r2SCAN+U predicts that the (11-1) face of monoclinic LiCrP2O7 (lithium chromium pyrophosphate) (No. 5) (remark: may be polar) has a surface formation energy of 1.3 J/m2.
r²SCAN gives the (01-12) surface of ilmenite CdTiO3 (R-3) a surface formation energy of 1.1 J/m2.
r²SCAN gives the (111) face of pyrochlore yttrium hafnate (No. 227) a surface formation energy of 1.1 J/m2.
r2SCAN+rVV10 predicts that the (210) surface of rock-salt SnSe (Fm-3m) (remark: perhaps lowered by a distortion) has a surface formation energy of 0.3 J/m2.
r²SCAN gives the (100) surface of NaBa3Ti5Ta3O21 (Cmc21) a surface formation energy of 1.1 J/m2.
r²SCAN predicts that the (105) face of Aurivillius-phase barium bismuth niobate has a surface formation energy of 0.8 J/m2.
r²SCAN gives the (110) face of cubic ZnPo (zinc polonide) (No. 216) a surface formation energy of 0.2 J/m2.
r²SCAN gives the (10-13) face of trigonal Hf2Zr3N4 (No. 164) a surface formation energy of 1.6 J/m2.
r²SCAN gives the (21-31) surface of CaCu5-type YCu5 (P6/mmm) a surface formation energy of 1.6 J/m2.
r²SCAN predicts that the (101) face of tetragonal Nb5Si3 (pentaniobium trisilicide) (No. 140) has a surface formation energy of 2.7 J/m2.
r²SCAN predicts that the (010) face of orthorhombic Hg2ZnS3 (No. 36) has a surface formation energy of 0.3 J/m2.
r2SCAN+rVV10 predicts that the (10-13) face of hexagonal SrTl2 (No. 194) has a surface formation energy of 0.7 J/m2.
r²SCAN gives the (311) surface of Zr3Zn3C (Fd-3m) a surface formation energy of 2.0 J/m2.
r²SCAN predicts that the (210) surface of LiSrAs (Pnma) has a surface formation energy of 0.7 J/m2.
r2SCAN+U gives the (310) face of monoclinic AlCrO3 (No. 15) a surface formation energy of 1.6 J/m2.
r²SCAN predicts that the (001) face of triclinic Ti4Ir3 (No. 2) has a surface formation energy of 2.0 J/m2.
r²SCAN gives the (11-22) face of hexagonal ThPtSi (No. 187) a surface formation energy of 1.4 J/m2.
r2SCAN+rVV10 gives the (210) surface of galena (PbS) (Fm-3m) a surface formation energy of 0.4 J/m2.
r²SCAN gives the (10-12) face of hexagonal ordered Y5Ge1.5Si1.5 (No. 189) a surface formation energy of 1.2 J/m2.
r2SCAN+rVV10 predicts that the (210) surface of In4SnTe7 (Pmn21) has a surface formation energy of 0.3 J/m2.
r²SCAN gives the (110) face of monoclinic Hf8C3N2 (No. 12) a surface formation energy of 2.4 J/m2.
r2SCAN+rVV10 predicts that the (106) surface of TiTa6Mo5 (P4/mmm) has a surface formation energy of 3.0 J/m2.
GGA-PBEsol predicts that the (041) face of orthorhombic Ba3Au2Sn3 (No. 63) has a surface formation energy of 0.5 J/m2.
r²SCAN predicts that the (112) face of tetragonal ordered HgSn0.5Si0.5P2 (No. 82) has a surface formation energy of 0.7 J/m2.